{"formula": "a shorted capacitor of wurtzite AlN (0001) between IrAl(110) electrodes", "case": "8 cation planes thick, CsCl-type IrAl strained to fit the film, abrupt single-domain model, polarized from bottom to top, with one N moved from the film's outermost layer into the electrode at the bottom interface, one per 83 Å², neutral cell", "xc": "LDA on r2SCAN+rVV10 geometries", "remark": "not checked against measurements; the electrode is strained by up to 5.8%; an electrode reconstructed; the defect may be spread over several sites", "energy to move that N into the electrode [eV]": 2.74}